Calculated properties

Calculations on orthorhombic CHOF3 (Cmc21) with the Bethe-Salpeter equation for an X-ray absorption spectrum (on r2SCAN's bands) yield a BSE-calculated cross-section σ at the first peak of the carbon K-edge NEXAFS spectrum of 23.2 Mb.